Computed values

aminated monoclinic HfO2(001), with 3.8 bridging NH2 and 3.8 bridging OH per nm², surface O atom (bonded to Hf, and to Mo of the adsorbate; 0.7 Å above the adsorbate-free surface's top heavy atom) beside reacted MoF6 (split into F5Mo (on O) and F (on Hf)), coverage 0.95 per nm² by r2SCAN on r2SCAN+rVV10 geometries (remark: the surface is metastable, as it has a lower form; other products may be lower) -> Bader charge of O (ground state) -0.94 e
α-cristobalite SiO2(101) with 4.9 single silanols per nm², O atom (in C6H18N3O3Zr; bonded to O and C; accepting an H bond from O) of the adsorbed product of the step O-Zr(NMe2)3* + O3 → O-Zr(NMe2)2(NMeCH2-OOOH)* (earlier: Zr(NMe2)4 binds at O-H and loses NMe2 as HNMe2), coverage 0.61 per nm² by r2SCAN on r2SCAN+rVV10 geometries (remark: the product may have lower forms; less sure, as electrons probably drifted into a level that the hole pulls down) -> Bader charge of O (with the core hole, counting its charge) -0.36 e, adsorbate's gain of Bader electrons with the core hole (which overstates the charge transfer) 0.13
monoclinic ZrO2, Hf–Hf defect pair (Hf_{Zr}–Hf_{Zr}), charge 0, atom: O with 2 Hf at 2.14 to 2.25 Å and 2 Zr at 2.17 to 2.28 Å, 2.1 Å from the defect by r2SCAN -> Bader charge of O (ground state) -1.36 e, change in the Bader charge of O (from the perfect crystal) 0.00 e
clean β-Ga2O3(010) slab, surface O atom (bonded to 2 Ga, and to Al of the adsorbate; level with the adsorbate-free surface's top heavy atom) beside reacted AlCl3 (split into AlCl2 (on Ga and O) and Cl (on Ga)), adsorbed at a surface density of 0.73 × 10¹⁴ per cm² by r2SCAN on r2SCAN+rVV10 geometries (remark: the surface is metastable, as it has a lower form; other products may be lower) -> Bader charge of O (ground state) -1.44 e, Bader charge of O (with the core hole, counting its charge) -0.85 e